First-principles data

At the ωB97X-D3(BJ) level, the transition state of the gas-phase protolysis Pt(CH3)3Cp + HCl → Pt(CH3)2CpCl + CH4 (singlet channel, step 2 out of 2) shows a H–C distance (bond formed in the reaction) of 1.16 angstrom and a H-C Mayer bond order (bond formed by the reaction) of 0.71.
At the ωB97X-D3(BJ) level, the transition state of the gas-phase silylation Ir(CH2CHCHCH2)Cp + SiH4 → Ir(CH2CHCHCH2)(SiH3) + CpH (singlet path, step 2 of 2) shows a H–C distance (bond formed in the reaction) of 1.52 angstrom and a H-C Mayer bond order (bond formed by the reaction) of 0.40.
At the ωB97X-D3(BJ) level, the Rh(CH$_2$CHCH$_2$)$_3$ + SiHCl$_3$ → Rh(CH$_2$CHCH$_2$)$_2$(SiCl$_3$) + CH$_3$CHCH$_2$ silylation transition state in the gas phase (singlet pathway) shows a forming H–C bond length of 1.72 angstrom and a MBO of the forming H–C bond of 0.23.
According to ωB97X-D3(BJ), the transition state of the gas-phase protolysis Pt(MeCp)(CH3)3 + HI → Pt(MeCp)(CH3)2I + CH4 (singlet path, step 2 of 2) has a H–C distance (bond formed in the reaction) of 1.13 angstrom and a H-C Mayer bond order (bond formed by the reaction) of 0.78.
According to ωB97X-D3(BJ), the transition state of the gas-phase protolysis Ru(C2H5)Cp(CO)2 + HI → Ru(C2H5)I(CO)2 + CpH (singlet path) has a forming H–C bond length of 1.26 angstrom and a MBO of the forming H–C bond of 0.54.
According to ωB97X-D3(BJ), the product complex of the gas-phase silylation Ru(C2H5)Cp(CO)2 + SiH4 → Ru(C2H5)(SiH3)(CO)2 + CpH (multiplicity: singlet) has a H–C distance (bond formed in the reaction) of 1.10 angstrom and a H-C Mayer bond order (bond formed by the reaction) of 0.96.
At the ωB97X-D3(BJ) level, the gas-phase reaction Mo(MeCp)(CO)2(NO) + Si(OH)4 → Mo(OSi(OH)3)(CO)2(NO) + MeCpH (second reactant: a molecular model of a silanol, in a model with no Si-H; surface modeled: silica; MeCpH: 1-methylcyclopentadiene) shows a d(H–C) of the new bond in the second product of 1.11 angstrom and a Mayer bond order of the second product's new hydrogen–carbon bond of 0.92.
According to ωB97X-D3(BJ), the transition state of the gas-phase protolysis Si(CH3)3(N(CH3)2) + N2H4 → Si(CH3)2(N(CH3)2)(NHNH2) + CH4 (singlet path) has a forming H–C bond length of 1.61 angstrom and a MBO of the forming H–C bond of 0.36.
According to ωB97X-D3(BJ), the product complex of the gas-phase protolysis Rh(cod)Cp + CH3OH → Rh(CH3O)(cod) + CpH (singlet; cod: 1,5-cyclooctadiene) has a H–C distance (bond formed in the reaction) of 1.10 angstrom and a H-C Mayer bond order (bond formed by the reaction) of 0.92.
According to ωB97X-D3(BJ), the reactant complex of the gas-phase reaction Ru(C2H5)Cp(CO)2 + Si(OH)(NH2)3 → Ru(OSi(NH2)3)(C2H5)(CO)2 + CpH (singlet; second reactant: a molecular model of a silanol on nitride; surface modeled: silicon nitride) has a H–C distance (bond formed in the reaction) of 2.67 angstrom and a H-C Mayer bond order (bond formed by the reaction) of 0.00.
According to ωB97X-D3(BJ), the product complex of the gas-phase protolysis Ru(EtCp)2 + CH3OH → Ru(CH3O)(EtCp) + EtCpH (singlet; EtCpH: 1-ethylcyclopentadiene) has a H–C distance (bond formed in the reaction) of 1.10 angstrom and a H-C Mayer bond order (bond formed by the reaction) of 0.93.
According to ωB97X-D3(BJ), the transition state of the gas-phase protolysis Pt(MeCp)(CH3)3 + H2O2 → Pt(MeCp)(CH3)2(OOH) + CH4 (singlet pathway) has a forming H–C bond length of 1.36 angstrom and a MBO of the forming H–C bond of 0.50.